Computed values

Al3AgNiPt [P4mm] | HISS+SOC | D(E) averaged from about 0.4 eV below to about 0.4 eV above EF: 0.238 states/eV per atom